Calculated properties

Compound & Case & Method & Remark & E$_{TS}$(covered) − E$_{TS}$(clean), both relative to the gas phase [eV] \\
\hline
the reaction Ru(chd)(CO)3* → Ru(CO)3* + chd* on Ru(0001) precovered with 10.1 H per nm² & 1.59 nm² cell, chd: 1,3-cyclohexadiene & optB88-vdW//rev-vdW-DF2 & the same calculation in rev-vdW-DF2 missed its lab check on clean surfaces' barriers; the barrier may be too high, as the path starts above the reactants' lowest state; the search may have missed a lower arrangement of the layer; only an estimate, as no saddle converged; the clean surface's value is doubtful & 0.59 \\
reaction MoH2Cp2* → MoH2(cyclo[CCHCHCHCH])(Cp)* + H* on Mo(110) precovered with 4.6 H per nm² & in-plane cell area 1.75 nm² & r2SCAN+rVV10//rev-vdW-DF2 & the same calculation in rev-vdW-DF2 missed its lab check on clean surfaces' barriers; the clean surface's value is doubtful & 0.08 \\
the reaction SiHCl3* → SiCl3* + H* on Si-terminated tetragonal MoSi2(112) precovered with 12.1 O per nm² & 1.24 nm² cell & r2SCAN+rVV10//rev-vdW-DF2 & the same calculation in rev-vdW-DF2 missed its lab check on clean surfaces' barriers; the layer has a lower arrangement that the search missed; the surface itself rearranges; may include a further rebuilding of the surface; only an estimate, as no saddle converged; it binds differently on the clean surface & 0.19 \\
reaction Ir(EtCp)(cod)* → Ir(cyclo[CCH2CH2CHCHCH2CH2CH])(EtCp)* + H* on Ir(111) precovered with 7.4 O per nm² & 1.61 nm² cell, cod: 1,5-cyclooctadiene & r2SCAN+rVV10//rev-vdW-DF2 & the same calculation in rev-vdW-DF2 missed its lab check on clean surfaces' barriers; it binds differently on the clean surface & 0.71 \\
reaction Cu(dmap)2* → Cu(CH3N(CH3)CH2CH(CH2)O)(dmap)* + H* on Al-terminated θ-CuAl2(001) precovered with 3.8 CH3 per nm² & 1.83 nm² cell, dmap: 1-dimethylamino-2-propoxide & RPBE//rev-vdW-DF2 & the surface itself rearranges; the layer rearranges into a higher form than its reference, and a lower one may exist; the search may have missed a lower arrangement of the layer; it binds differently on the clean surface & 0.98 \\
the reaction Si2H6* → SiH3SiH2* + H* on Ni/Si-terminated NiSi(111) precovered with 2.6 Si per nm² & 1.16 nm² cell & r2SCAN+rVV10//rev-vdW-DF2 & the same calculation in rev-vdW-DF2 missed its lab check on clean surfaces' barriers; it binds differently on the clean surface; the clean surface's value is doubtful & 0.54 \\
reaction TiBr4* → TiBr3* + Br* on Si-terminated C54-TiSi2(111) precovered with 8.8 Br per nm² & in-plane cell area 1.36 nm² & r2SCAN+rVV10//rev-vdW-DF2 & the same calculation in rev-vdW-DF2 missed its lab check on clean surfaces' barriers; the layer has a lower arrangement that the search missed; the barrier may be too high, as the path starts above the reactants' lowest state; the surface itself rearranges; the layer rearranges into a higher form than its reference, and a lower one may exist; the search may have missed a lower arrangement of the layer; may include a further rebuilding of the surface; the layer is metastable; DFT didn't follow the whole path; it binds differently on the clean surface & 3.02 \\
reaction Ni(acac)2* → Ni(acac)* + acac* on Al/Ni-terminated NiAl(110) precovered with 12.2 Al per nm² & 1.64 nm² cell, acac: acetylacetonate & RPBE//rev-vdW-DF2 & the barrier may be far too high, as the path may not begin at the reactant's lowest pose; the saddle has no imaginary mode on a rigid slab; the saddle is mainly another motion than the bond's breaking; it binds differently on the clean surface; the clean surface's value is doubtful; the top lies below the separated reactants or products & -0.72 \\
reaction Rh(C2H4)2(Cp)* → Rh(C2H4)(Cp)* + C2H4* on Rh(111) precovered with 5.7 NH per nm² & in-plane cell area 1.57 nm² & optB88-vdW//rev-vdW-DF2 & the same calculation in rev-vdW-DF2 missed its lab check on clean surfaces' barriers; it binds differently on the clean surface & 0.35 \\